Crystal & System & Method & Shortest Cr-O distance (centre to ligand) [Å] & Longest Cr-O distance (centre to ligand) [Å] & Shortest Cr-N distance (centre to ligand) [Å] & Longest Cr-N distance (centre to ligand) [Å] & Intrinsic atomic orbital charge on the central Cr [e] & Bader charge on the central Cr [e] \\
\hline
gaseous Cr(dmamp)3 & dmamp: 1-dimethylamino-2-methyl-2-propoxo & PBE0-D3(BJ) & 1.893 & 1.925 & 2.210 & 2.294 & 1.41 & 1.82 \\